Simulation summary

Zr(NMe2)4 adsorbed on Si(111), with one CH3 on each top Si atom, coverage 0.87 per nm², intact
functional: r2SCAN+rVV10
minimum non-bonding H···H separation, adsorbate to surface: 2.32 Å
largest change in Zr–N bond distance upon adsorption: 0.014 Å